Simulation summary

At the GGA-PBEsol level, the barium calcium oxide BaCa3O4 [Pm-3m, cubic] shows a calculated band gap of 2.1 eV.
According to GGA-PBEsol, the niobium silicide Nb3Si2 [P4/mbm, tetragonal] has a formation enthalpy of -0.7 eV/atom.
At the GGA-PBEsol level, In4Hf2GeO12 [P1, triclinic] (remark: doubtful) shows a hole effective mass (harmonic mean over directions) of 3.227 m0.
According to DFT-LDA, C22H12N2O2S [P-1, triclinic] (pressurized to 1.5 GPa) (remark: doubtful) has a hole effective mass (harmonic mean over directions) of 5.295 m0.
At the PET-MAD-S 1.6 (machine-learned potential) level, the sodium gold carbide NaAuC2 [P4/mmm, tetragonal] ((001) biaxial strain, ε_∥ = +2%, ε_⊥ = 0) shows a strain-induced change in total energy of 2.866 meV/atom and an average in-plane stress (σ_xx + σ_yy)/2 (tensile > 0) of 1.245 GPa.
At the PET-OMat-S (machine-learned potential) level, the barium mercury arsenide Ba2HgAs2 [Cmc2_1, orthorhombic] shows a min. optical phonon freq. at Γ (imag. as negative) of 34.51 cm^-1.
According to GGA-PBEsol, CdBe3S3Te [R3m, rhombohedral] (remark: without LO-TO splitting) has a top zone-centre optical mode of 571 cm^-1.
According to HSE, H4MnAs3NS6 [R3, rhombohedral] ((0001) plane strained biaxially by +0.75%) has a strain along the (0001) plane normal of -0.468 %.
According to GGA-PBEsol, intermetallic Ni2AgCu2Al5 [C2/m, monoclinic] ((010) plane strained biaxially by -2.4%) (remark: doubtful) has a strain-induced change in total energy of 13.61 meV/atom.
At the vdW-DF-C09 level, intermetallic LaPd4Al3 [R-3m, rhombohedral] (remark: doubtful: it includes the strain energy of another functional's geometry) shows a formation enthalpy of -0.8 eV/atom.
At the SevenNet-0 (machine-learned potential) level, BaIn4GeSi2 [P4/mmm, tetragonal] (at the lattice parameters of BaMg4GeSi2) shows an incompressibility of 82 GPa.
At the GGA-PBEsol level, HfTiAg [I4mm] shows a Debye temperature from elastic constants of 288.6 K.
According to HISS, intermetallic Mn4Pt2CuAg [C222, orthorhombic] has a mean density of states in a window of roughly ±0.2 eV centred on E_F of 0.276 states/eV per atom, a near-E_F spin polarization of -0.47 % and a highest spin magnetic moment among all atomic sites of 4.417 Bohr magnetons.
According to MVS, intermetallic IrMn7 [Fm-3m, cubic] (+1% uniaxial deformation along [001]) (remark: doubtful: the cells may be in different spin or electronic states, so their differences needn't come from the stated change) has a mean density of states in a window of roughly ±0.2 eV centred on E_F of 1.384 states/eV per atom, a near-E_F spin polarization of 16.23 % and a highest spin magnetic moment among all atomic sites of 2.015 Bohr magnetons.
According to r2SCAN+D3(BJ), intermetallic La4RhAg3 [Pmm2, orthorhombic] has a mean density of states in a window of roughly ±0.2 eV centred on E_F of 0.815 states/eV per atom.
According to r²SCAN, CsRbIrCl4Br2 [I-4m2, tetragonal] ((001) plane strained biaxially by +2.4%) has a volume per atom of 31 Å3/atom.
According to MACE-MPA-0 (machine-learned potential), SnSiNi6Ge4 [P6/mmm, hexagonal] has a C44 of 50.04 GPa, a Poisson's ratio (Voigt–Reuss–Hill average) of 0.292, a polycrystalline longitudinal sound velocity of 5.433 km/s, a polycrystalline transverse sound velocity of 2.945 km/s and a Debye temperature from elastic constants of 401.4 K.
At the DFT-LDA level, the cesium cobalt oxide CsCoO2 [Fd-3m, cubic] shows a net magnetization of 0.4 μ_B/atom.
At the vdW-DF2 level, Mn4N3 [I4/mmm] shows a net magnetization of 1.2 μ_B/atom.
According to r²SCAN, Ag2SiSeTe2 [Cmc2_1, orthorhombic] ((100) plane strained biaxially by +1.6%) has a calculated band gap of 0.4 eV.
According to HSE, HgMg5Se4Te2 [P3m1] has a calculated direct band gap of 1.381 eV and a hole effective mass (harmonic mean over directions) of 0.454 m0.
According to DFT-LDA, TaSnSSe3 [P3m1, trigonal] has a mean density of states in a window of roughly ±0.2 eV centred on E_F of 0.386 states/eV per atom.
According to SCAN+rVV10, SnPo [F-43m, cubic] has a calculated band gap of 0.0 eV.
At the GGA-PBEsol level, intermetallic Mn3Pt4Ni [Cmmm, orthorhombic] shows a volume per atom of 14 Å3/atom.
At the r²SCAN level, Sc6AsP4Bi [C2/m] shows a formation enthalpy of -1.5 eV/atom.
According to rev-vdW-DF2, CaAt2 [P-3m1, trigonal] ((0001) plane strained biaxially by +3%) has a hole effective mass (harmonic mean over directions) of 0.484 m0, a strain-induced change in total energy of 6.896 meV/atom and an average in-plane stress (σ_xx + σ_yy)/2 (tensile > 0) of 0.832 GPa.
At the r²SCAN level, intermetallic WNi5PtCu5 [Cm, monoclinic] (pressurized to 2.5 GPa) shows a mean density of states in a window of roughly ±0.4 eV centred on E_F of 0.570 states/eV per atom.
According to r²SCAN, intermetallic Sc5Co4In [P4/mmm, tetragonal] has a min. optical phonon freq. at Γ (imag. as negative) of 61.21 cm^-1.
At the r2SCAN+rVV10 level, the cadmium mercury zinc selenide CdHg2Zn2Se5 [R3m, rhombohedral] shows a calculated band gap of 0.2 eV.
According to r²SCAN, intermetallic TiIr2Al5 [I4/mmm, tetragonal] has a calculated band gap of 0.0 eV.
According to HISS, intermetallic RhCu3Al3 [R3m, rhombohedral] has a mean density of states in a window of roughly ±0.2 eV centred on E_F of 0.298 states/eV per atom.
As measured, Co2MnGa (Fm-3m) has a saturation moment per atom of 1.01 μB (L21, spontaneous magnetisation at 4.2 or 5 K). According to SCAN, L21 Co2MnGa has a net magnetization of 1.1 μ_B/atom.